DFT results

1. Hf3Fe2Cu in P4/mmm, (110)-oriented surface, 10.9 Å film: r²SCAN+rVV10 computed band gap 0.00 eV